DFT results

At the RPBE//rev-vdW-DF2 level, the reaction HCOOH* → COOH* + H* on Ir(111) precovered with 2.5 Me-amd per nm² (1.61 nm² cell, Me-amd: N,N'-dimethylacetamidinate) (remark: any barrier to entering the layer is left out) shows an apparent activation energy relative to the gas-phase reactant of 0.63 eV.

At the r2SCAN+rVV10//rev-vdW-DF2 level, the splitting of surface-bound HI into hydrogen and iodine adatoms on the (0001) face of ruthenium already carrying 2.0 CH₂CHCHCH₂ per square nanometer (slab cell with a surface area of 1.02 nm²) (remark: the same calculation in rev-vdW-DF2 missed its lab check on clean surfaces' barriers; any barrier to entering the layer is left out) shows an apparent activation energy relative to the gas-phase reactant of -0.69 eV.

At the r2SCAN+rVV10//rev-vdW-DF2 level, the reaction MoOCl4* → MoCl4* + O* on Si-terminated tetragonal MoSi2(112) precovered with 6.5 CH3 per nm² (1.24 nm² cell) (remark: the same calculation in rev-vdW-DF2 missed its lab check on clean surfaces' barriers; the layer has a lower arrangement that the search missed; the saddle has no imaginary mode on a rigid slab; the surface itself rearranges; the layer rearranges into a higher form than its reference, and a lower one may exist; may include a further rebuilding of the surface; any barrier to entering the layer is left out) shows an apparent activation energy relative to the gas-phase reactant of -0.29 eV.

According to RPBE//rev-vdW-DF2, MoO₂I₂* → MoOI₂* + O* on Mo(321) precovered with 7.2 CO/nm² (slab cell with a surface area of 1.11 nm²) (remark: the saddle has no imaginary mode on a rigid slab; the surface itself rearranges; the layer rearranges into a higher form than its reference, and a lower one may exist) has an apparent activation energy relative to the gas-phase reactant of -1.80 eV and a transition-state energy relative to that on the clean surface, both referenced to the gas phase of 2.92 eV.

At the r2SCAN+rVV10//rev-vdW-DF2 level, the reaction Ni(EtCp)2* → Ni(EtCp)* + (EtCp)* on Ni/Si-terminated NiSi(111) precovered with 1.3 (EtCp) per nm² (1.54 nm² cell) (remark: the same calculation in rev-vdW-DF2 missed its lab check on clean surfaces' barriers; any barrier to entering the layer is left out; DFT didn't follow the whole path) shows an apparent activation energy relative to the gas-phase reactant of -0.75 eV.

At the r2SCAN+rVV10//rev-vdW-DF2 level, Si₂H₆* dissociation to 2 SiH₃* on Rh(211) pre-covered with 5.6 Cl atoms/nm² (slab cell with a surface area of 1.07 nm²) (remark: the same calculation in rev-vdW-DF2 missed its lab check on clean surfaces' barriers; the path may rise further; any barrier to entering the layer is left out; only an estimate, as no saddle converged; the slab's lower magnetic state isn't used; the top lies below the separated reactants or products) shows an apparent activation energy relative to the gas-phase reactant of -0.50 eV.

According to r2SCAN+rVV10//rev-vdW-DF2, the reaction Ru(Me-amd)2(CO)2* → Ru(Me-amd)2(CO)* + CO* on Al-terminated RuAl(100) precovered with 1.9 Me-amd per nm² (1.61 nm² cell, Me-amd: N,N'-dimethylacetamidinate) (remark: the same calculation in rev-vdW-DF2 missed its lab check on clean surfaces' barriers; any barrier to entering the layer is left out; DFT didn't follow the whole path) has an apparent activation energy relative to the gas-phase reactant of -1.34 eV.

According to rev-vdW-DF2, the reaction HF* → F* + H* on Si-terminated PtSi(011) (axes b < a < c) precovered with 5.7 F per nm² (1.58 nm² cell) (remark: this method missed its lab check on clean surfaces' barriers; the surface itself rearranges; counts from the reactant's rearranged layer; the top may be too high, as its layer is in a higher form than the reactant's) has an apparent activation energy relative to the gas-phase reactant of 0.87 eV and a transition-state energy relative to that on the clean surface, both referenced to the gas phase of 0.83 eV.

According to r2SCAN+rVV10//rev-vdW-DF2, AlH₂(hfac)* → AlH₂* + hfac* on the Cu(111) surface (hfac: hexafluoroacetylacetonate) (remark: the same calculation in rev-vdW-DF2 missed its lab check; DFT didn't follow the whole path) has an apparent activation energy relative to the gas-phase reactant of -0.20 eV.

According to RPBE//rev-vdW-DF2, the reaction RuCl2(CO)3* → RuCl(CO)3* + Cl* on Ru/Si-terminated CsCl-type RuSi(110) precovered with 5.1 Cl per nm² (0.97 nm² cell) (remark: the surface itself rearranges; the layer rearranges into a higher form than its reference, and a lower one may exist) has an apparent activation energy relative to the gas-phase reactant of 0.64 eV and a transition-state energy relative to that on the clean surface, both referenced to the gas phase of 1.63 eV.

At the RPBE//rev-vdW-DF2 level, the reaction C2H2* → 2 CH* on Si-terminated Mo3Si(110) precovered with 11.8 N per nm² (1.35 nm² cell) (remark: the layer has a lower arrangement that the search missed; the surface itself rearranges; the layer rearranges into a lower form than its reference; may include a further rebuilding of the surface; any barrier to entering the layer is left out) shows an apparent activation energy relative to the gas-phase reactant of -0.42 eV.

At the RPBE//rev-vdW-DF2 level, the reaction CO* → C* + O* on Al/Co-terminated CoAl(110) precovered with 6.6 AlCl per nm² (0.91 nm² cell) (remark: any barrier to entering the layer is left out) shows an apparent activation energy relative to the gas-phase reactant of 0.91 eV.

At the RPBE//rev-vdW-DF2 level, the reaction Ni(CH2CHCH2)(Cp)* → Ni(Cp)* + CH2CHCH2* on Si-terminated NiSi2(111) precovered with 5.2 CH2CHCH2 per nm² (slab cell with a surface area of 1.15 nm²) (remark: the barrier may be too high, as the path starts above the reactants' lowest state; counts from the reactant's rearranged layer; the top may be too high, as its layer is in a higher form than the reactant's; the search may have missed a lower arrangement of the layer; the path may rise further; a lower path may have been missed; only an estimate, as no saddle converged) shows an apparent activation energy relative to the gas-phase reactant of 5.56 eV.

At the rev-vdW-DF2 level, WOCl₄(ads) → WCl₄(ads) + O(ads) on Si-terminated tetragonal WSi₂(112), N(CH₃)₂-precovered at 3.2 nm⁻² (slab cell with a surface area of 1.24 nm²) (remark: this method missed its lab check on clean surfaces' barriers; the barrier may be far too high, as the path may not begin at the reactant's lowest pose; the surface itself rearranges; the path may rise further; any barrier to entering the layer is left out; only an estimate, as no saddle converged) shows an apparent activation energy relative to the gas-phase reactant of -0.65 eV.

At the r2SCAN+rVV10//rev-vdW-DF2 level, the reaction AlH3(N(CH3)3)* → AlH2(N(CH3)3)* + H* on Al-terminated Al3Ti(110) precovered with 6.4 I per nm² (slab cell with a surface area of 1.4 nm²) (remark: the same calculation in rev-vdW-DF2 missed its lab check on clean surfaces' barriers; the layer has a lower arrangement that the search missed; any barrier to entering the layer is left out) shows an apparent activation energy relative to the gas-phase reactant of -1.13 eV.

At the rev-vdW-DF2 level, the bond-breaking step that turns adsorbed SiH₂F₂ into adsorbed SiH₂F plus fluorine adatom on Co/Si-terminated CoSi₂(110) (remark: this method missed its lab check; a lower path, on which other bonds change too, may exist; it probably has a faster way to split; a reactant or product has no intact minimum) shows an apparent activation energy relative to the gas-phase reactant of 0.55 eV.